Simulation summary

compound	system	functional	remark	r(Al-O) [Å]	r(Al-Cl) [Å]	shortest adsorbate–surface Al–O distance [Å]	distance from Al to the farthest surface O atom bonded to it [Å]	height z (z = 0 at the top heavy atom of the adsorbate-free surface) [Å]
hydroxylated hexagonal La2O3(0001), with 10.0 OH per nm²	Al atom (in AlClHO; bonded to O and Cl, and to 2 O of the surface) of the adsorbed product of the step O-AlMeCl* + H2O → O-AlCl(OH)* + CH4 (earlier: AlMe2Cl monomer binds at O-H and loses Me as CH4), coverage 0.83 per nm²	r2SCAN+rVV10	one of several forms of this termination; the surface is metastable, as it has a lower form; the product may have lower forms	1.73	2.20	1.72	1.80	1.1